Calculated properties

Within r²SCAN with HSE06 band edges, N at the S position (N$_\text{S}$) in cubic ZrOS (under the most favorable growth conditions for the defect) is found to have a defect formation energy at mid-gap of 2.27 eV.
Li at the Ca position (Li$_\text{Ca}$) in CaGa$_2$O$_4$ in Pna2$_1$, #33 (lattice site 4a (0.18 0.49 0.05), growth environment most favourable for its incorporation) was studied in r²SCAN with HSE06 band edges, where its defect formation energy at mid-gap equals 1.55 eV.
Ho on Cs's site in Cs3AsS4 in Pnma (site 8d at 0.04 0.54 0.3, in the growth that favours it most) was studied in r²SCAN+rVV10 with HSE06 band edges (remark: further charges may be stable), where its defect formation energy at mid-gap equals 2.07 eV.
Within r²SCAN with HSE06 band edges, the Hg vacancy (V$_\text{Hg}$) in Cu$_2$HgSiS$_4$ in Pmn2$_1$, #31 (under the most favorable growth conditions for the defect) (remark: further charges may be stable) is found to have a defect formation energy at mid-gap of 0.82 eV.